DFT results

We ran PBE+D3 on monoclinic ordered Mg₀.₂₅Zn₀.₇₅O [Cm, monoclinic] (remark: doubtful: it includes the strain energy of another functional's geometry) and found that its formation energy is -1.75 eV per atom.

When monoclinic AlGa₂BSb₄ [Cm, monoclinic] is calculated with PBEsol, the formation energy is 0.10 eV per atom.

When monoclinic Mn₃Co₂Pt₅ intermetallic [P2/m, monoclinic] is calculated with PBE, the formation energy is -0.25 eV per atom.

We ran MACE-MPA-0 (machine-learned potential) on orthorhombic CrWGe₂Si₂ [Amm2, orthorhombic] and found that its formation energy is -0.09 eV per atom.

When GaSc3N4 [C2/m] is calculated with PBEsol, the formation energy is -1.57 eV per atom.

We ran AM05 on Pb2TiSnO6 [P4/mmm] (remark: doubtful: it includes the strain energy of another functional's geometry) and found that its formation energy is -1.81 eV per atom.

We ran MACE-MPA-0 (machine-learned potential) on CaCuSnO4 [I4mm] and found that its formation energy is -1.68 eV per atom.

When trigonal ordered Ge₀.₈₇₅Si₀.₁₂₅ [P3m1, trigonal] is calculated with PET-OMAD-S (machine-learned potential), the formation energy is 0.01 eV per atom.

When tetragonal thallium gallium antimonide TlGaSb₂ [P4/mmm, tetragonal] is calculated with SCAN, the formation energy is 0.18 eV per atom.

When PdIr3GeSi [Pmma] is calculated with MACE-MPA-0 (machine-learned potential), the formation energy is -0.21 eV per atom.

When rhombohedral lithium bismuth selenide LiBiSe₃ [R-3c, rhombohedral] is calculated with PET-OMAD-S (machine-learned potential), the formation energy is -0.24 eV per atom.

When monoclinic Ta₃Te₅Se [Cm, monoclinic] is calculated with PBE, the formation energy is -0.31 eV per atom.

We ran PBEsol on tetragonal chromium molybdenum oxide CrMoO₆ [P4/mmm, tetragonal] (remark: doubtful: it includes the strain energy of another functional's geometry) and found that its formation energy is -1.55 eV per atom.

When trigonal Ti₃LaSrLiO₉ [P3m1, trigonal] is calculated with r²SCAN (remark: doubtful: it includes the strain energy of another functional's geometry), the formation energy is -3.37 eV per atom.

Experiment gives LaPO4 (monoclinic, P21/c) a formation enthalpy of -1912.5 kJ/mol (298 K). When LaPO4 [Cmcm] is calculated with SevenNet-l3i5 (machine-learned potential), the formation energy is -2.68 eV per atom.

Experimentally, CaMgSi2O6 (C2/c) has a formation enthalpy of -3202.4 kJ/mol, or -3.3191 eV/atom (298 K). When diopside (calcium magnesium metasilicate) [C2/c, monoclinic] is calculated with PBEsol, the formation energy is -3.01 eV per atom.